First-principles data

Tm2AlTe (space group Cmcm) by r²SCAN+rVV10 => energy of formation -1.00 eV per atom